Computed values

We ran rev-vdW-DF2 on substitutional Nb on the W site next to S vacancy in freestanding 2H-WS2 monolayer (remark: a lower bound, as the guest's own compounds aren't counted; not checked against measurements) and found that its formation energy when neutral (W-rich, with Nb from bcc Nb) is 1.16 eV and its formation energy when neutral (S-rich, with Nb from bcc Nb) is -0.08 eV. We ran HSE06 + transition-state theory with a kT/h prefactor on an O vacancy near the interface of Al2O3 on GaN(0001) (4.7 Å into the amorphous Al2O3 from interface 2, the N face, (000-1), of GaN against Al2O3, total charge +1, reaction: H in the O vacancy → the vacancy + H on a nearby anion) (remark: one path at one site in one model; not checked against measurements) and found that its log10 of the zero-point-corrected forward rate per second (at 125 °C) is -26.7, its log10 of the zero-point-corrected forward rate per second (at 400 °C) is -10.3, its log10 of the zero-point-corrected reverse rate per second (at 125 °C) is 10.7 and its log10 of the zero-point-corrected reverse rate per second (at 400 °C) is 11.9. We ran ωB97M-V//ωB97X-D3(BJ) on the gas-phase electron-impact dissociative ionization (CF3)2CHOH + e⁻ → CF3CH(O)CF3⁺ (rearranged) + H + 2e⁻ (parent molecule: hexafluoroisopropanol) and found that its thermochemical threshold energy at 0 K is 12.72 eV. We ran r2SCAN+rVV10 on In single atom + V_Te(top) + V_Te(bottom), same column, in free-standing 1H-MoTe2 monolayer (remark: this method missed its lab check) and found that its binding energy (at its deepest site, against the free atom, positive if bound) is 2.56 eV, its energy relative to bulk In (at its deepest site) is 0.09 eV and its energy relative to an adatom on the pristine sheet (at its deepest site) is -1.29 eV.